Compound  Symmetry  System  Theory  Remark  E_surf [J/m^2]  expt.
orthorhombic tridymite (SiO2)  C222_1  (110) surface, 4.4 Å film  BKS (force field)  -  1.39  SiO2 (amorphous): mean surface energy = 0.259 J/m² (296 K, surface in air, HF solution calorimetry)
CoPtNi  P3m1  (11-20) surface, 5.2 Å film  EAM (force field)  -  2.47  -
(10-10) GaLiS2 surface  P-3m1  12.2 Å film  PW91  doubtful: it includes the strain energy of another functional's geometry  0.36  -
In2GaAl3N6  P31m  (10-10) surface, 9.9 Å film  MACE-MPA-0+D3(BJ) (machine-learned potential)  -  1.84  -
(111) cuprite-type Ag2O surface  -  5.4 Å film  r2SCAN meta-GGA  -  0.67  -
Ni  Fm-3m  (311) surface, 14.5 Å film  MEAM (force field)  -  2.01  Ni (Fm-3m): mean surface energy = 1.9 J/m²
(110) Al4Ni surface  I4/m  13.0 Å film  MEAM (force field)  -  1.26  -
(010) YLaO3 surface  P2_1/m  7.5 Å film  rSCAN  doubtful: it includes the strain energy of another functional's geometry  1.24  -
(110) ThSi2-type BaGe2 surface  I4_1/amd  6.7 Å film  PET-OMat-S (machine-learned potential)  -  0.44  -
(100) IrRu3 surface  Imm2  5.4 Å film  DFT (PBEsol)  -  3.81  -
(11-20) SnMgCS surface  R3m  5.7 Å film  DFT-LDA  -  -0.08  -
(010) Zn2BeS2Se surface  Imm2  11.1 Å film  MACE-MPA-0 (machine-learned potential)  -  0.45  -
(11-20) CuPt surface  P-6m2  5.5 Å film  PET-MAD-S 1.6 (machine-learned potential)  -  2.09  -
(110) CoMnTaSc surface  P4mm  8.6 Å film  DFT (PBEsol)  doubtful  2.43  -
(101) Pt2Si surface  I4/mmm  13.1 Å film  rev-vdW-DF2  -  1.64  -
(100) VTiO4 surface  I-4m2  7.5 Å film  CHGNet 0.3.0 (machine-learned potential)  -  0.38  -
NbP  I41md  (110) surface, 7.1 Å film  MACE-MPA-0 (machine-learned potential)  -  1.86  -
rhombohedral Bi  R-3m  (11-20) surface, 9.2 Å film  PET-OMAD-S (machine-learned potential)  -  0.34  Bi (phase not stated): mean surface energy = 0.5 J/m² (513 K)
(001) Zr2N surface  P4_2/mnm  6.6 Å film  DFT (PBEsol)  -  2.45  -
HfTiTaN3  P3m1  (11-20) surface, 6.1 Å film  PET-OMAD-S (machine-learned potential)  -  2.64  -
(0001) Mo3W surface  R-3m  3.6 Å film  rSCAN  doubtful: it includes the strain energy of another functional's geometry  3.25  -
(100) Ga3P2As surface  Imm2  3.9 Å film  PET-OMAD-S (machine-learned potential)  -  0.66  -
wurtzite ZnSe  P63mc  (11-20) surface, 4.0 Å film  DFT (PBEsol)  -  0.33  ZnSe (F-43m): surface energy = 0.6 J/m² ((110) face, fracture energy, fracture experiments)
(11-20) trigonal BaSi2 surface  P-3m1  10.2 Å film  DFT (PBEsol)  doubtful: it includes the strain energy of another functional's geometry  0.64  -